Simulation summary

Formula & Symmetry & Case & Functional & Calculated Eg^dir [eV] \\
\hline
ordered Ga0.5Al0.5N & P-4m2, tetragonal & -0.8% biaxial strain in the (001) plane & r²SCAN & 3.270 \\